Computed values

Pt<sub>3</sub>Sn/Re(0001) (ε = −1%, T = 200 °C) | RPBE energies in a Boltzmann average over cells with 0 to 3 CO | fractional surface coverage (θ) of CO 0.00 ML
Pt<sub>3</sub>Au/Ir(111) (ε = +1.5%, T = 120 °C) | RPBE energies in a Boltzmann average over cells with 0 to 3 CO | fractional surface coverage (θ) of CO 0.25 ML
Pt-terminated Pt/Co bilayer supported on Ru(0001) at T = 150 °C | RPBE energies in a Boltzmann average over cells with 0 to 3 CO | fractional surface coverage (θ) of CO 0.00 ML